monoclinic NbCr2Se2S4 in Cm; r2SCAN+rVV10; average distance from Se to its 3 nearest neighbors 2.519 Å; average distance from S to its 3 nearest neighbors 2.411 Å
cubic HfFe4Ni in F-43m; r²SCAN; net spin moment 1.60 μB per atom
α-FeSi2, Ag at the Si position, 1/16 substitution; r²SCAN; N(E) within ~0.4 eV of E_F 0.269 states/eV per atom
Hf6AuAs2 in P-62m; MACE-MPA-0 (machine-learned potential); formation energy from the elements -0.57 eV atom⁻¹
Cr3Au5 in Cmmm; PET-OMat-S (machine-learned potential) (remark: not the ground state); formation energy from the elements 0.13 eV atom⁻¹
rhombohedral Co2Cu2Al in R-3m; r²SCAN (remark: without LO-TO splitting); highest-frequency Γ mode without LO–TO splitting 408 cm^-1
rhombohedral CaAl2B2O7 in R32, Ge at the Al position, 1/8 substitution; r2SCAN+rVV10 (remark: doubtful: it includes the strain energy of another functional's geometry); substitution energy 6.50 eV
rhombohedral Na5HCl4 in R-3m, (11-20) surface plane, 7.8 Å thick; HSE; electron affinity (EA) 1.44 eV
orthorhombic CuBiSF2 in Cmcm, (110) surface plane, 14.7 Å thick; HLE16; electron affinity (EA) 4.08 eV
orthorhombic Co5B2Si in Fmmm, Pt at the Co position (3-fold site), 1/20 substitution; GGA-PBEsol; substitution energy 0.51 eV
monoclinic Ag5CuAl4 in Pm, Au at the Ag position (site 4 of 5), 1/20 substitution; optPBE-vdW; N(E) within ~0.4 eV of E_F 0.266 states/eV per atom
orthorhombic Bi2InSbTe6 in Imm2, (010) surface plane, 9.5 Å thick; BEEF-vdW (remark: doubtful: it includes the strain energy of another functional's geometry); surface energy per unit area 0.23 J m⁻²